Simulation summary

1. rhombohedral ScZnInO4 [R3m], uniaxially strained by -2.4% along [11-20]: DFT-PBEsol atomic volume 12.5 Å³ per atom